Computed values

alpha-MoNiO₄ (C2/m, No. 12), (001) plane strained biaxially by +2.4%, remaining dimensions unchanged / HISS (remark: doubtful) / electron effective mass: 3.63 m₀
chloranil (C₆Cl₄O₂), 4.5 GPa / r2SCAN+rVV10 (remark: doubtful) / electron effective mass: 2.19 m₀
FrKAlAgCl6 (F-43m) / r2SCAN / electron effective mass: 0.34 m₀
Cd₂SSe₂Zn (Cmc2₁, No. 36), under uniaxial strain of +2.4% in the [100] direction, other dimensions fixed / r2SCAN / electron effective mass: 0.12 m₀
Cd8SeTe7 (Pmm2) / SCAN+rVV10 / electron effective mass: 0.07 m₀
Al₄GaInP₂Sb₄ (Cm, No. 8) / EV93 / electron effective mass: 0.14 m₀
LiBiO3 (R3c) / PBEsol / electron effective mass: 0.49 m₀
O₆Pb₂WZn (Fm3̄m, No. 225) / r2SCAN+rVV10 / electron effective mass: 1.38 m₀
Pb3Cl2Br4 (P-3m1) / r2SCAN+rVV10 / electron effective mass: 0.59 m₀
Al₇As₂PSb₄ (R3m, No. 160) / PBEsol / electron effective mass: 0.13 m₀
N₂O (Pnma, No. 62), 2 GPa / HSE06+D3 / electron effective mass: 1.55 m₀
Br₂CsI (P6₃/mmc, No. 194) / WC / electron effective mass: 1.31 m₀
Se₈W₂Zr (P3̄m1, No. 164) / mTASK (remark: doubtful) / electron effective mass: 0.64 m₀
AlPS₂Se₂ (P1, No. 1) / TASK / electron effective mass: 0.68 m₀
Ag₃HfNaTe₄ (P4̄3m, No. 215), under uniaxial strain of +2.4% in the [001] direction, other dimensions fixed / AK13 / electron effective mass: 1.76 m₀
MgBePbSiAs4 (C2) / r2SCAN / electron effective mass: 0.20 m₀
C₈H₆Te₂ (P2₁/c, No. 14), 0.5 GPa / rVV10 (remark: doubtful: the result may have an error that comes from the set-up or the analysis) / electron effective mass: 2.83 m₀
MgO₆Sb₂ (P3̄1m, No. 162) / r2SCAN / electron effective mass: 0.33 m₀
CH6BF4N3 (R3m), at 2 GPa / HISS / electron effective mass: 1.91 m₀
Pb4SSe2Te (Cmme) / r2SCAN (remark: doubtful) / electron effective mass: 0.17 m₀
C₁₄H₄Se₁₂ (P1̄, No. 2) / r2SCAN+D3(BJ) / electron effective mass: 2.24 m₀
β-O (R-3m) / r2SCAN+rVV10 (remark: doubtful) / electron effective mass: 2.73 m₀
C₇H₁₁NO₅ (P1̄, No. 2) / r2SCAN+D3(BJ) (remark: doubtful) / electron effective mass: 7.01 m₀
GaAl4P5 (I-4m2), on the lattice of GaAl4As5 / r2SCAN (remark: doubtful) / electron effective mass: 0.37 m₀